Computed values

Formula	Symmetry	Method	K_0 [GPa]
Al2AsB4P3Sb2	Cm, monoclinic	r2SCAN	105
calcium bismuth oxide CaBiO3	R-3, rhombohedral	PBEsol+D3	114
Co4P4Se3Te	Pc, monoclinic	r2SCAN	131
Ti-Nb-Co-Al compound Ti3NbCo8Al4	Pm-3m, cubic	MACE-MPA-0 (machine-learned potential)	202
Ca2RhN2	I4/mmm	PBEsol	93
La-Pd-Zn-Sn compound La4Pd4Zn3Sn	Pm, monoclinic	r2SCAN	79
Cu2In2S3Se3Sr2	Cm, monoclinic	PET-OMat-S (machine-learned potential)	44
Pb3SSn2Te4	Imm2, orthorhombic	PET-MAD-S 1.6 (machine-learned potential)	33
Ta-Nb-In compound TaNbIn	I4mm, tetragonal	PET-OMAD-S (machine-learned potential)	142
Nb-V-Ru compound Nb3V8Ru	R3m, rhombohedral	PBEsol	208
Ti-Ni-Ag compound Ti4NiAg	P4/mmm, tetragonal	PBEsol	139
PtCo3	Fmmm	MACE-MPA-0 (machine-learned potential)	226